First-principles data

* slab model of the orthorhombic Pca21 ZrO₂ (001) surface (free-standing, 6 cation layers), polar axis c, with 2 × (OH⁻ added on the positive face and H⁺ added on the negative face) per 27 Å² cell, faces named by its polarization as cut: r2SCAN+rVV10 (remark: not checked against measurements; the film left that phase as it relaxed, and what it became depends on the search) cation-plane spacing d(1–2), numbered inwards from the face at the positive end of the polarisation 2.638 Å, cation-plane spacing d(2–3), numbered inwards from the face at the positive end of the polarisation 2.623 Å, cation-plane spacing d(3–4), numbered inwards from the face at the positive end of the polarisation 2.626 Å, cation-plane spacing d(4–5), numbered inwards from the face at the positive end of the polarisation 2.624 Å, cation-plane spacing d(5–6), numbered inwards from the face at the positive end of the polarisation 2.638 Å
* slab model of the orthorhombic Pca21 Hf₀.₅Zr₀.₅O₂ (011) surface (free-standing, 8 cation layers), polar axis along c, alternating Hf and Zr planes, 5 H₂O adsorbed per 37 Å² surface cell on each side: r2SCAN+rVV10 (remark: not checked against measurements) cation-plane spacing d(1–2), numbered inwards from the face at the positive end of the polarisation 1.620 Å, cation-plane spacing d(2–3), numbered inwards from the face at the positive end of the polarisation 1.865 Å, cation-plane spacing d(3–4), numbered inwards from the face at the positive end of the polarisation 1.773 Å, cation-plane spacing d(4–5), numbered inwards from the face at the positive end of the polarisation 1.830 Å, cation-plane spacing d(5–6), numbered inwards from the face at the positive end of the polarisation 1.775 Å, cation-plane spacing d(6–7), numbered inwards from the face at the positive end of the polarisation 1.787 Å
* a free-standing (011) film of 5 cation layers cut from polar orthorhombic (Pca21) HfO2, polar axis c, bare: r2SCAN+rVV10 (remark: not checked against measurements) cation-plane spacing d(1–2), numbered inwards from the face at the positive end of the polarisation 1.377 Å, cation-plane spacing d(2–3), numbered inwards from the face at the positive end of the polarisation 1.959 Å, cation-plane spacing d(3–4), numbered inwards from the face at the positive end of the polarisation 1.869 Å, cation-plane spacing d(4–5), numbered inwards from the face at the positive end of the polarisation 1.536 Å